Compound, Space group, Theory, Result
C17H16Cl3N3O, P-1, r2SCAN+rVV10, calculated Eg^dir 2.73 eV
RbAuCl2, P6_3/mmc, hybrid DFT (HSE06), calculated Eg^dir 4.99 eV; calculated energy gap including spin-orbit interaction 4.73 eV; calculated min. direct gap (incl. SOC) 4.73 eV
Rb5Au2Te, I4/mcm, DFT (r2SCAN), C_abs/V of a small sphere in water (400–700 nm) 11 μm²/μm³; C_abs/V of a small sphere in water (700–1350 nm) 6.5 μm²/μm³
La4GeTeS2, P2/m, r2SCAN+rVV10, R at λ = 450 nm 27 %; R at λ = 550 nm 26 %; R at λ = 633 nm 29 %; R at λ = 650 nm 30 %